At the r2SCAN+rVV10 level, the band of the antisymmetric In-C stretch of CH3 bonded to In (mixed with the bend of OH bonded to In and Si; one mode per cell) at the reacting site after the step O-SiMe3* + InMe3 → O-InMe2* + SiMe4 (earlier: SiMe3(NMe2) binds at O-H and loses NMe2 as HNMe2) on SiO₂(101) (α-cristobalite, 4.9 single silanols/nm²) (A_cell = 1.6 nm²) (remark: the product may have lower forms) shows an avg. bond length (stretching bonds) of 2.138 Å and a k∥ (Cartesian, interatomic, along the bond) of 10.5 eV/Å².